First-principles data

| Compound | Symmetry | System | Theory | Remark | Result | lab value |
|---|---|---|---|---|---|---|
| Bi2InSbTe3Se3 | Cm | 2D slab, 1L | PBE+D3(BJ) | - | calculated electronic band gap 0.75 eV | - |
| ordered ZrGe0.5Si1.5 (001) | C2/m | slab thickness = 14.9 Å | PBE | - | average nearest-neighbor distance 2.574 Å; vertical distance between the film's topmost and bottommost nuclei 13.15 Å; minimum atomic pair distance r_min 2.375 Å | - |
| CdS (10-10) | P63mc | slab thickness = 10.9 Å | WC | - | EA 4.63 eV | CdS (wurtzite, P63mc): electron affinity = 4.73 eV |
| NiAl2 | P-3m1 | - | LDA | - | electronic DOS in a window of about ±0.2 eV centered on the Fermi energy 0.370 states/eV per atom; mean carrier speed at the Fermi energy 6.449 10⁵ m/s | - |
| ordered Sn0.125Si0.375Ge0.5 | P-43m | - | PET-OMat-S (machine-learned potential) | - | heat of formation 0.07 eV/atom | - |
| LiNiOS | P3m1 | - | PBEsol | - | calculated electronic band gap 0.00 eV | - |
| HfTi2 | C2/m | - | r2SCAN | - | electronic DOS in a window of about ±0.2 eV centered on the Fermi energy 1.444 states/eV per atom | - |
| wurtzite SiC | - | Ga substitutional on Si (GaSi), doped with 5.56% gallium | LDA | - | calculated largest spacing between adjacent energy levels near the Fermi level 2.219 eV; calculated occupied-unoccupied gap 0.000 eV | undoped SiC (2H, P63mc): band gap = 3.3 eV (298 K, indirect, approximate) |
| ordered CdS0.5Se0.5 | R-3m | neutral antisite Se on the S sublattice (SeS), 28-atom simulation cell | PBE | - | electronic DOS in a window of about ±0.4 eV centered on the Fermi energy 0.124 states/eV per atom | - |
| ordered MgS0.5Se0.5 (11-20) | R-3m | slab thickness = 3.8 Å | PBEsol | - | ionization energy 5.31 eV | - |
| HfSTe | - | 2D slab | HSE06 | - | calculated electronic band gap 0.32 eV | - |
| B2 CoAl (110) | Pm-3m | slab thickness = 6.0 Å | revPBE | - | electronic DOS in a window of about ±0.2 eV centered on the Fermi energy 0.829 states/eV per atom | - |
| BaNb2V2O11 | R-3m | neutral V vacancy, 32-atom cell | PBE | doubtful: the moment doesn't fit the electron count, so bands are partly filled on this k-mesh | total spin moment per cell 4.705 μ_B; largest single-site spin moment (m_max) 1.272 μ_B | - |
| Li6GeMoO8 | P2 | - | PBE | - | a 4.973 Å; cell length b 6.083 Å; cell length c 5.076 Å; β angle of the conventional unit cell 107.7 ° | - |
| GaAlPN | Pmm2 | neutral Al interstitial, 32-atom cell | PBEsol | - | max. displacement of host atoms 0.617 Å | - |
| LiCuZr4S8 | I-4m2 | neutral S vacancy defect (VS) (next to 1 Li and 3 Zr), vs. pure elements, 28 atoms/cell | RPBE | doubtful: it includes the strain energy of another functional's geometry | defect formation energy 3.53 eV | - |